DFT results

tetragonal Ba1 Li4 Pb8 (No. 139) | DFT-r2SCAN | net magnetic moment μ: 0.0 Bohr magnetons per atom